Simulation summary

the reaction Al(C2H5)2Cl* → Al(C2H5)Cl* + C2H5* on Al-terminated θ-CuAl2(001)
functional: rev-vdW-DF2
Al-C distance in the transition state (breaking bond): 2.65 Å
magnitude of the transition state's imaginary frequency (rigid slab): 83 cm-1
net Bader charge on the adsorbate in the transition state: -0.67 e
zero-point correction to the forward barrier: -0.01 eV

Al(CH3)F2(ads) → AlF2(ads) + CH3(ads) on mixed-terminated (Al/Ni) NiAl(110)
functional: rev-vdW-DF2
Al-C distance in the transition state (breaking bond): 2.79 Å
magnitude of the transition state's imaginary frequency (rigid slab): 104 cm-1
net Bader charge on the adsorbate in the transition state: -0.36 e
zero-point correction to the forward barrier: -0.03 eV

Al(CH2CHCH2)I(ads) → AlI(ads) + CH2CHCH2(ads) on mixed-terminated (Al/Co) CoAl(110)
functional: rev-vdW-DF2
remark: an earlier saddle may be higher
Al-C distance in the transition state (breaking bond): 3.43 Å
magnitude of the transition state's imaginary frequency (rigid slab): 37 cm-1
net Bader charge on the adsorbate in the transition state: 0.24 e
zero-point correction to the forward barrier: 0.03 eV

reaction Al(EtCp)(CH3)* → Al(EtCp)* + CH3* on Al-terminated RuAl(100)
functional: rev-vdW-DF2
Al-C distance in the transition state (breaking bond): 3.69 Å
magnitude of the transition state's imaginary frequency (rigid slab): 228 cm-1
net Bader charge on the adsorbate in the transition state: -1.34 e
zero-point correction to the forward barrier: -0.07 eV

Al(CH3)3* dissociation into Al(CH3)2* and CH3* on F-precovered Mo(110) (10.7 F/nm²), lateral cell area: 1.12 nm²
functional: rev-vdW-DF2
remark: the layer has a lower arrangement that the search missed; the saddle has no imaginary mode on a rigid slab; the layer rearranges into a higher form than its reference, and a lower one may exist
Al-C distance in the transition state (breaking bond): 2.93 Å
net Bader charge on the adsorbate in the transition state: 0.14 e
zero-point correction to the forward barrier: -0.01 eV

reaction Al(C2H5)2(Cp)* → Al(C2H5)2* + (Cp)* on Al-terminated Al3Ta(110)
functional: rev-vdW-DF2
Al-C distance in the transition state (breaking bond): 2.99 Å
magnitude of the transition state's imaginary frequency (rigid slab): 48 cm-1
net Bader charge on the adsorbate in the transition state: -0.84 e
zero-point correction to the forward barrier: -0.01 eV

the reaction Al(CH3CH(CH2)CH3)2(CH3)* → Al(CH3CH(CH2)CH3)2* + CH3* on Al-terminated γ-TiAl(110)
functional: rev-vdW-DF2
Al-C distance in the transition state (breaking bond): 2.33 Å
magnitude of the transition state's imaginary frequency (rigid slab): 72 cm-1
net Bader charge on the adsorbate in the transition state: -0.95 e
zero-point correction to the forward barrier: -0.01 eV

the reaction Al(CH3)2* → Al(CH3)* + CH3* on Cu(111)
functional: rev-vdW-DF2
Al-C distance in the transition state (breaking bond): 2.88 Å
magnitude of the transition state's imaginary frequency (rigid slab): 107 cm-1
net Bader charge on the adsorbate in the transition state: 0.72 e
zero-point correction to the forward barrier: 0.00 eV